| formula | space group | theory | result |
|---|---|---|---|
| SrBr2 | P4/n | r²SCAN+rVV10 | avg. on-site spring constant k of Sr 63 N/m; avg. on-site spring constant k of Br 49 N/m |
| SrMn₂F₆ | P-31m, No. 162 | r²SCAN+U | net spin moment 1.1 μ_B/atom |